| crystal | space group | theory | interband imaginary permittivity ε″ at 3 eV | interband imaginary permittivity ε″ at 5 eV |
|---|---|---|---|---|
| monoclinic GeAsTe₃ | P2₁/m, No. 11 | r²SCAN+rVV10 | 23 | 7.2 |